Computed values

1. initially unpassivated niobium (110) surface with fluorine adsorbed to an areal density of 26.1 atoms/nm², removal of one surface atom as NbF4(g), 0.92 nm² surface cell: rev-vdW-DF2//r²SCAN+rVV10 (remark: not checked against measurements; a rebuilt layer, which a real surface needn't reach; an upper bound) lowest-energy removal cost among the sites examined, any ligands taken off the surface 2.21 eV
2. C diffusion along the coincidence interface of Ir(111) with N-terminated WC-type TaN(0001), matched at 16:13 surface cells, rotated by 13.9°, TaN strained by 2.7% and 2.7%: DFT (r2SCAN) (remark: this method missed its lab check; an idealized interface) C_i migration barrier, [-101] direction 1.12 eV, C_i migration barrier, [1-21] direction 1.12 eV
3. the reaction SiH3N(CH3)2* → SiH2N(CH3)2* + H* on Si-terminated CoSi2(111) precovered with 0.7 iPr-dad per nm², 1.49 nm² cell, iPr-dad: 1,4-diisopropyl-1,4-diazabutadiene: harmonic transition-state theory on RPBE//rev-vdW-DF2 (remark: any barrier to entering the layer is left out; the saddle is mainly another motion than the bond's breaking; may be too fast, as any rise to the separated fragments isn't counted) log10 γ (reaction probability per gas-phase collision with the surface, no blocking by the layer, 300 °C) -12.6
4. amorphous indium gallium zinc oxide with an atomic ratio of In:Ga:Zn = 1:4:1, O atom (of a hydroxyl; neighbours Ga at 1.97 Å (which has 4 O), Ga at 1.97 Å (5 O); H at 0.983 Å; 0.98 Å from the defect) at interstitial H (charge +1; as a hydroxyl; nearest metals Ga at 2.4 Å, Ga at 2.4 Å, Ga at 2.7 Å, In at 3.1 Å and Ga at 3.1 Å): LAK with a full core hole on r²SCAN geometries (remark: such values missed their lab check; a learned potential made the glass) chemical shift of the O K absorption edge onset vs. the same atom with the defect absent 2.05 eV, O K-edge NEXAFS centroid shift referenced to the same atom without the defect 1.00 eV